At the r2SCAN meta-GGA level, an extra Ir atom in amorphous Y2Si2O7 (charge +3, mean over cells' lowest sites) (remark: this method missed its lab check; a learned potential made the glass) shows a distance from Ir to its nearest neighbor of 2.02 Å.